First-principles data

* Pt1 Rh3 [Cmmm]: PBEsol bulk elastic modulus 295 GPa
* ordered Ga0.5Al0.5S [P-6m2]: vdW-DF2 electron effective mass m* 0.24 m0
* Al3 B2 Sb5 [R3m]: PBEsol cell volume per atom 24.6 Å³ per atom
* N1 Pt1 V3 [Pmmm]: HSE06 heat of formation -0.82 eV per atom
* ordered W0.5Mo0.5Pt2 [P4/mmm]: HSE06 bulk elastic modulus 285 GPa
* ordered ZnSiPSb0.5As0.5 [C2]: PET-OMAD-S+D3(BJ) (machine-learned potential) shear sound speed (polycrystalline) 3.070 km s⁻¹, elastic-constant Debye temperature T_D 371.4 K
* Al2Te2ClBr [Cm]: RPA@r2SCAN heat of formation -1.06 eV per atom
* ordered Cd0.5Hg0.5Te [P-4m2]: revM11 calculated band gap 4.46 eV